Simulation summary

K$_3$LiVO$_4$ (#15); PBE+U; a-axis length: 10.79 angstrom; b-axis lattice constant: 9.613 angstrom; cell length c: 6.015 angstrom; cell angle beta (conventional cell): 104.5 degrees
GeSi$_2$C$_2$Sn (#44); DFT-r2SCAN; a-axis length: 3.207 angstrom; b-axis lattice constant: 3.565 angstrom; cell length c: 15.81 angstrom; volumetric mass density: 4.988 g/cc; nearest-neighbor distance averaged over all atoms: 2.021 angstrom; shortest C nearest-neighbour distance: 1.899 angstrom
SrPbCl$_4$ (#166); DFT-PBE; a-axis length: 4.992 angstrom; cell length c: 24.37 angstrom; volumetric mass density: 4.135 g/cc; nearest-neighbor distance averaged over all atoms: 3.048 angstrom; shortest Cl nearest-neighbour distance: 3.043 angstrom; longest center-to-vertex distance in the Cl coordination polyhedron: 3.057 angstrom
Sn$_2$SSe$_3$ (#156), under biaxial strain of +1% in the (0001) plane; PBE+D3(BJ); a-axis length: 3.835 angstrom; cell length c: 11.78 angstrom; volumetric mass density: 5.605 g/cc; nearest-neighbor distance averaged over all atoms: 2.697 angstrom; shortest Sn nearest-neighbour distance: 2.638 angstrom; longest center-to-vertex distance in the Sn coordination polyhedron: 2.731 angstrom